{"compound": "Ti₂SnN", "space_group": "P6₃/mmc", "method": "PET-OMAD-S (machine-learned potential)", "K_0 [GPa]": 140}
{"compound": "Ti₂V₂C₃", "space_group": "C2/m", "method": "DFT (PBEsol)", "K_0 [GPa]": 217}
{"compound": "Ca₃Pt₄Ga₂", "space_group": "C2/m", "method": "DFT (PBEsol)", "K_0 [GPa]": 88}
{"compound": "Nb₂V₃Al", "space_group": "P6₃/mmc", "method": "PET-MAD-S 1.6 (machine-learned potential)", "K_0 [GPa]": 148}
{"compound": "Sr₄Ca₄SiGe₃", "space_group": "I4mm", "method": "optPBE-vdW", "K_0 [GPa]": 32}
{"compound": "Zn₃Se₂Te", "space_group": "F222", "method": "Stillinger-Weber (force field)", "K_0 [GPa]": 74}
{"compound": "W₂Mo₁₃", "space_group": "P1̄", "method": "DFT (PBEsol)", "K_0 [GPa]": 286}
{"compound": "LaPtGa₂", "space_group": "Cmcm", "method": "MACE-MPA-0 (machine-learned potential)", "K_0 [GPa]": 80}
{"compound": "CdHgZn3S5", "space_group": "Pm", "method": "Stillinger-Weber (force field)", "K_0 [GPa]": 84}
{"compound": "RuWO₅", "space_group": "Pmma", "method": "CHGNet 0.3.0 (machine-learned potential)", "K_0 [GPa]": 144}
{"compound": "Zr₅MnSb₂", "space_group": "I4/mcm", "method": "SevenNet-0 (machine-learned potential)", "K_0 [GPa]": 100}
{"compound": "TaRuSi", "space_group": "Pnma", "method": "PET-MAD-S 1.6 (machine-learned potential)", "K_0 [GPa]": 212}
{"compound": "CrRh₃Pt₂", "space_group": "Cm", "method": "PET-OMat-S (machine-learned potential)", "K_0 [GPa]": 240}
{"compound": "BiInS₃", "space_group": "Pnma", "method": "DFT (PBEsol)", "K_0 [GPa]": 41}
{"compound": "Al₃GaNPAs₂", "space_group": "Cm", "method": "GFN1-xTB (tight binding)", "K_0 [GPa]": 71}
{"compound": "HfPdGe", "space_group": "Pnma", "method": "r2SCAN meta-GGA", "K_0 [GPa]": 168}
{"compound": "Y2Co2Ga", "space_group": "P4/mbm", "method": "PET-OMat-S (machine-learned potential)", "K_0 [GPa]": 87}
{"compound": "Cr₄Al", "space_group": "I4/m", "method": "PET-OMat-S (machine-learned potential)", "K_0 [GPa]": 190}
{"compound": "Sc₅Pd₄Au", "space_group": "P4/mmm", "method": "PET-OMat-S (machine-learned potential)", "K_0 [GPa]": 108}
{"compound": "Ge₇Si₃C₆", "space_group": "Cm", "method": "MACE-MPA-0 (machine-learned potential)", "K_0 [GPa]": 134}
{"compound": "Sc₅O₂", "space_group": "C2/c", "method": "SevenNet-l3i5 (machine-learned potential)", "K_0 [GPa]": 143}
{"compound": "AlO (aluminum(II) oxide)", "space_group": "Immm", "method": "DFT (PBEsol)", "K_0 [GPa]": 102}
{"compound": "NaLi2CrO4", "space_group": "I-42m", "method": "DFT (PBEsol)", "K_0 [GPa]": 55}
{"compound": "Zr3SnN", "space_group": "Cmcm", "method": "PET-OMAD-S (machine-learned potential)", "K_0 [GPa]": 132}